We ran r2SCAN on Heusler SmAu2In and found that its ε2 at 0.5 eV excluding the intraband (Drude) term is 34, its ε2 at 0.75 eV excluding the intraband (Drude) term is 56, its ε2 at 1 eV excluding the intraband (Drude) term is 46, its ε2 at 1.25 eV excluding the intraband (Drude) term is 38, its ε2 at 1.5 eV excluding the intraband (Drude) term is 32 and its ε2 at 2 eV excluding the intraband (Drude) term is 10. When the 121Sb nuclear gamma resonance (NGR) spectrum of LaNi2Sb2 (space group C2/m, #12) is calculated with r2SCAN, the Sb IS vs. InSb is 1.45 mm/s, the eQV_zz(Sb) is -10.54 mm/s, the Vzz at the Sb nucleus is 24.0 ×10²¹ V/m² and the EFG asymmetry (Sb) is 0.05. When Y6NiSn2 (space group P-62m, #189) is calculated with r2SCAN, the modulus of rigidity is 23.9 GPa, the Young's modulus (Y) is 63.5 GPa, the Poisson's ratio σ is 0.33, the density ρ is 5.58 g/cm3, the B is 61.7 GPa and the universal anisotropy factor AU is 4.4. We ran r2SCAN on TiPt2Al2 (space group Pmmn, #59) and found that its calculated band gap in the presence of spin-orbit coupling is 0.00 eV. When Mg6Au5As (space group Immm, #71) is calculated with r2SCAN, the reflectivity at 450 nm is 75 %, the reflectivity at 550 nm is 78 %, the reflectivity at 633 nm is 79 % and the reflectivity at 650 nm is 80 %. When olivine ferric orthophosphate (space group Pnma, #62) is calculated with r2SCAN+U, the magnetization M is 0.00 μB per atom. When IrGa2Al6 (space group P-62m, #189) is calculated with r2SCAN, the ΔHf is -0.27 eV/atom. We ran r2SCAN shifted to the HSE06 gap+SOC on PbH4Se (space group Cmcm) and found that its index of refraction for a-polarized light (589 nm) is 4.30, its b-axis refractive index at 589 nm is 2.32 and its index of refraction along c at a wavelength of 589 nm is 2.77.